Simulation summary

Crystal  Symmetry  System  Theory  Remark  Result
rhombohedral Mg$_{3}$Au$_{2}$Ag$_{2}$ (0001) surface  R$\bar{3}$m, No. 166  13.4 Å film  r²SCAN  -  mean nearest-neighbor separation 2.732 Å; film thickness (nucleus to nucleus) 11.99 Å; closest atom–atom distance 2.684 Å
D022 NbAl$_{3}$  I4/mmm, No. 139  Fe on the Al site (site 2 of 2), 1 in 27  r²SCAN  -  near-Fermi-level density of states (DOS, window half-width ≈ 0.4 eV) 0.235 states/eV per atom; spin polarisation of the electronic states near the Fermi level -13.38 %; cell spin magnetic moment 4.259 μB; maximum spin magnetic moment on a single atom 3.031 μB
HfCoAl  P31m  Zn substituting for Co (9-fold site), 1 in 9  HSE06  doubtful: it includes the strain energy of another functional's geometry  substitution energy -0.1 eV
trigonal Y$_{3}$PBi$_{2}$ (10$\bar{1}$0) surface  P$\bar{3}$m1, No. 164  10.9 Å film  PBEsol  -  surface energy σ 1.3 J/m2
KYbS2  -  (11-20) film, about 8 Å thick, with Cs for the outermost K  HSE06  4f levels left out  calculated band-gap energy 3.3 eV
monoclinic Tl$_{4}$ZrTe$_{4}$  C2/m, No. 12  Sb on the Te site (next to 4 Tl and 2 Zr), 1 in 12  HSE06  -  calculated widest DOS gap near the Fermi level E$_{F}$ 0.438 eV; calculated energy gap between occupied and unoccupied states 0.000 eV
hexagonal Ta$_{2}$WMoSe$_{8}$  P$\bar{6}$m2, No. 187  Cl on the Se site (site 2 of 4), 1 in 32  r²SCAN+D3(BJ)  -  near-Fermi-level density of states (DOS, window half-width ≈ 0.4 eV) 0.377 states/eV per atom
orthorhombic RbTlTaSBr$_{5}$  Imm2, No. 44  -  HSE06  doubtful: it includes the strain energy of another functional's geometry  mixing enthalpy with respect to I4mm Tl$_{2}$TaSBr$_{5}$ and I4mm Rb$_{2}$TaSBr$_{5}$ 0.278 meV atom⁻¹
orthorhombic Ga$_{4}$NP$_{2}$Sb  Pmm2, No. 25  Te on the Sb site, 1 in 4  r²SCAN+SOC  -  substitution energy -0.3 eV
orthorhombic Gd$_{3}$BiO$_{7}$  Cmcm, No. 63  -  PBEsol  -  unit-cell parameter a 7.554 Å; b-axis length 10.72 Å; c lattice constant 7.673 Å
orthorhombic Sr$_{2}$MgSb$_{2}$ (100) surface  Cmc2$_{1}$, No. 36  7.1 Å film  PBEsol  -  ionisation energy 3.8 eV
BaSnO3  R-3  neutral O vacancy, 40-atom cell, from the pure elements  LDA  doubtful: it includes the strain energy of another functional's geometry  energy of formation 4.5 eV